{"formula": "Cs2NaYH3F3", "sg": "P4/mmm", "xc": "r2SCAN", "modulus of rigidity [GPa]": 17, "E-modulus [GPa]": 41}
{"formula": "Ta2VC3", "sg": "P-3m1", "xc": "HSE06", "theoretical bandgap [eV]": 0.0}
{"formula": "CsTh2I5", "sg": "Pbcm", "xc": "r2SCAN+rVV10", "formation energy [eV atom⁻¹]": -1.3}
{"formula": "MnFe5Al4", "sg": "Pmmm", "xc": "r2SCAN", "volumetric mass density [g/cm^3]": 5.73, "decomposition energy ΔE_d (compound minus competing phases) [meV atom⁻¹]": 81, "cohesive energy (E_coh) [eV atom⁻¹]": 4.26, "D(E_F) [per eV per atom]": 0.47}
{"formula": "Tl3Mo4O12", "sg": "R-3", "xc": "r2SCAN+U", "bulk modulus K [GPa]": 16}
{"formula": "LaScN2", "sg": "P6_3/mmc", "xc": "r2SCAN", "volume per atom [Å³ per atom]": 14}
{"formula": "CsCu2VSe4", "sg": "Ama2", "xc": "r2SCAN", "net magnetization [μB per atom]": 0.0}
{"formula": "Ti4Au2SiC2", "sg": "P6_3/mmc", "xc": "PBEsol", "volumetric mass density [g/cm^3]": 8.70, "decomposition energy ΔE_d (compound minus competing phases) [meV atom⁻¹]": 33, "D(E_F) [per eV per atom]": 0.39}
{"formula": "ZnAl2Te4", "sg": "I-42m", "xc": "a search for surface states (r2SCAN)", "remark": "may differ on a face or cut of like energy", "theoretical band gap at the surface [eV]": 1.51}
{"formula": "Y2Zn6Th2O6S7", "sg": "P-4m2", "case": "(100) facet", "xc": "r2SCAN", "surface energy σ [J/m²]": 0.8}
{"formula": "Ti4Al2C3", "sg": "P-3m1", "case": "(0001) facet, slab: large", "xc": "the study of adsorption in BEEF-vdW (on RPBE's structures)", "σ_BEEF-vdW(ΔE_ads(H)) [eV]": 0.13, "σ_BEEF-vdW(ΔE_ads(N)) [eV]": 0.44, "σ_BEEF-vdW(ΔE_ads(H) − ΔE_ads(N)) [eV]": 0.34}
{"formula": "Pd9Au2Hg2InSb2", "sg": "Amm2", "case": "(001) facet", "xc": "r2SCAN", "surface energy σ [J/m²]": 0.8}
{"formula": "Li2CdGeO4", "sg": "P21", "xc": "HSEsol", "net magnetization [μB per atom]": 0.0}
{"formula": "Y7Ga16Sb", "sg": "Cm", "xc": "r2SCAN", "volumetric mass density [g/cm^3]": 6.04, "decomposition energy ΔE_d (compound minus competing phases) [meV atom⁻¹]": 94, "cohesive energy (E_coh) [eV atom⁻¹]": 3.81, "D(E_F) [per eV per atom]": 0.31}
{"formula": "KNaCdTe2", "sg": "P3m1", "xc": "r2SCAN+rVV10", "formation energy [eV atom⁻¹]": -0.9}
{"formula": "CoNiGe2", "sg": "Pmn2_1", "xc": "r2SCAN", "remark": "the magnetic order is undecided", "maximum on-site magnetic moment [Bohr magnetons]": 0.47, "saturation magnetization [T]": 0.00, "absolute DOS spin polarization at E_F [%]": 0.00, "FM stabilisation energy against the most favourable competing order [meV per magnetic atom]": -4}
{"formula": "Zr3Co4Si4", "sg": "Immm", "xc": "r2SCAN", "formation energy [eV atom⁻¹]": -0.8}
{"formula": "Ac2O3", "sg": "P-3m1", "case": "(01-12) surface", "xc": "r2SCAN+rVV10", "surface energy σ [J/m²]": 1.0}
{"formula": "Ba4SiN4", "sg": "P-43n", "case": "(100) facet", "xc": "r2SCAN+rVV10", "remark": "may be polar", "surface energy σ [J/m²]": 0.7}
{"formula": "LiCd2In5As4Te4", "sg": "P-42_1m", "xc": "r2SCAN", "net magnetization [μB per atom]": 0.0}
{"formula": "Mg3BeGa5", "sg": "P321", "xc": "r2SCAN", "volume per atom [Å³ per atom]": 17}
{"formula": "PdCrO4", "sg": "C2/c", "xc": "r2SCAN+U", "theoretical bandgap [eV]": 1.3}
{"formula": "Cs2MgGeCl6", "sg": "Amm2", "xc": "r2SCAN", "volumetric mass density [g/cm^3]": 3.34, "decomposition energy ΔE_d (compound minus competing phases) [meV atom⁻¹]": 31, "cohesive energy (E_coh) [eV atom⁻¹]": 3.35}
{"formula": "ZnAlON", "sg": "P3m1", "xc": "r2SCAN", "net magnetization [μB per atom]": 0.0}
{"formula": "Cd3Te2Cl2", "sg": "C2/c", "xc": "r2SCAN+rVV10", "formation energy [eV atom⁻¹]": -0.9}
{"formula": "Zr2Si2SeS", "sg": "P4mm", "xc": "r2SCAN", "modulus of rigidity [GPa]": 76, "E-modulus [GPa]": 185}
{"formula": "Ca5V3O12(OH)", "sg": "P63", "case": "no spin", "xc": "r2SCAN+U", "theoretical minimum vertical gap between the valence and conduction bands [eV]": 4.35}
{"formula": "CuPt-ordered In2AsP", "sg": "R3m", "xc": "r2SCAN", "formation energy [eV atom⁻¹]": -0.4}
{"formula": "Ta2Fe3GaAs", "sg": "R3m", "case": "(11-20) facet, NSP calculation", "xc": "r2SCAN", "vacuum work function [eV]": 4.4}
{"formula": "Cu(NO3)2", "sg": "Pbca", "xc": "r2SCAN+U", "formation energy [eV atom⁻¹]": -0.5, "measured": "Cu(NO3)2 (orthorhombic): formation enthalpy = -302.9 kJ/mol"}
{"formula": "Ca4Sn3Te7", "sg": "R-3m", "xc": "r2SCAN+rVV10", "formation energy [eV atom⁻¹]": -1.2}
{"formula": "Rh7AsP3", "sg": "I4/mmm", "xc": "r2SCAN", "formation energy [eV atom⁻¹]": -0.8}